CoCuGaO₄ in Imma, #74 by r²SCAN+U → one-dimensional r.m.s. amplitude of vibration of copper atoms at 0 K 0.035 angstrom, one-dimensional r.m.s. amplitude of vibration of cobalt atoms at 0 K 0.039 angstrom, one-dimensional r.m.s. amplitude of vibration of gallium atoms at 0 K 0.036 angstrom, one-dimensional r.m.s. amplitude of vibration of oxygen atoms at 0 K 0.051 angstrom
As₂OSr₄ in I4/mmm, #139 by r²SCAN+rVV10 → one-dimensional r.m.s. amplitude of vibration of strontium atoms at 0 K 0.047 angstrom, one-dimensional r.m.s. amplitude of vibration of arsenic atoms at 0 K 0.046 angstrom, one-dimensional r.m.s. amplitude of vibration of oxygen atoms at 0 K 0.076 angstrom
CrO₄Zr in P2/c, #13 by r²SCAN+U → one-dimensional r.m.s. amplitude of vibration of chromium atoms at 0 K 0.036 angstrom, one-dimensional r.m.s. amplitude of vibration of zirconium atoms at 0 K 0.033 angstrom, one-dimensional r.m.s. amplitude of vibration of oxygen atoms at 0 K 0.052 angstrom
PtSbTm in F4̄3m, #216 by r²SCAN → one-dimensional r.m.s. amplitude of vibration of thulium atoms at 0 K 0.031 angstrom, one-dimensional r.m.s. amplitude of vibration of platinum atoms at 0 K 0.032 angstrom, one-dimensional r.m.s. amplitude of vibration of antimony atoms at 0 K 0.033 angstrom
CrK₃MnO₈ in R3m, #160 by r²SCAN → one-dimensional r.m.s. amplitude of vibration of potassium atoms at 0 K 0.065 angstrom, one-dimensional r.m.s. amplitude of vibration of manganese atoms at 0 K 0.047 angstrom, one-dimensional r.m.s. amplitude of vibration of chromium atoms at 0 K 0.045 angstrom, one-dimensional r.m.s. amplitude of vibration of oxygen atoms at 0 K 0.076 angstrom
Ca5Sb2Te2 in Cmce by r²SCAN+rVV10 → one-dimensional r.m.s. amplitude of vibration of calcium atoms at 0 K 0.056 angstrom, one-dimensional r.m.s. amplitude of vibration of antimony atoms at 0 K 0.039 angstrom, one-dimensional r.m.s. amplitude of vibration of tellurium atoms at 0 K 0.043 angstrom
Ba₂Cl₂NiO₁₀Te₄ in P1̄, #2 by r²SCAN+U → one-dimensional r.m.s. amplitude of vibration of barium atoms at 0 K 0.040 angstrom, one-dimensional r.m.s. amplitude of vibration of nickel atoms at 0 K 0.044 angstrom, one-dimensional r.m.s. amplitude of vibration of tellurium atoms at 0 K 0.037 angstrom, one-dimensional r.m.s. amplitude of vibration of chlorine atoms at 0 K 0.062 angstrom, one-dimensional r.m.s. amplitude of vibration of oxygen atoms at 0 K 0.063 angstrom
MnPt₄ in I4/m, #87 by r²SCAN → one-dimensional r.m.s. amplitude of vibration of manganese atoms at 0 K 0.043 angstrom, one-dimensional r.m.s. amplitude of vibration of platinum atoms at 0 K 0.030 angstrom
MgInSb in Pnma by r²SCAN+rVV10 → one-dimensional r.m.s. amplitude of vibration of magnesium atoms at 0 K 0.067 angstrom, one-dimensional r.m.s. amplitude of vibration of indium atoms at 0 K 0.053 angstrom, one-dimensional r.m.s. amplitude of vibration of antimony atoms at 0 K 0.044 angstrom
chalcopyrite N₂SnZn by r²SCAN → one-dimensional r.m.s. amplitude of vibration of zinc atoms at 0 K 0.041 angstrom, one-dimensional r.m.s. amplitude of vibration of tin atoms at 0 K 0.032 angstrom, one-dimensional r.m.s. amplitude of vibration of nitrogen atoms at 0 K 0.052 angstrom
pyrochlore Cd₂O₇Sb₂ by r²SCAN → one-dimensional r.m.s. amplitude of vibration of cadmium atoms at 0 K 0.039 angstrom, one-dimensional r.m.s. amplitude of vibration of antimony atoms at 0 K 0.027 angstrom, one-dimensional r.m.s. amplitude of vibration of oxygen atoms at 0 K 0.055 angstrom
filled skutterudite Fe₄P₁₂Th by r²SCAN → one-dimensional r.m.s. amplitude of vibration of thorium atoms at 0 K 0.030 angstrom, one-dimensional r.m.s. amplitude of vibration of iron atoms at 0 K 0.033 angstrom, one-dimensional r.m.s. amplitude of vibration of phosphorus atoms at 0 K 0.042 angstrom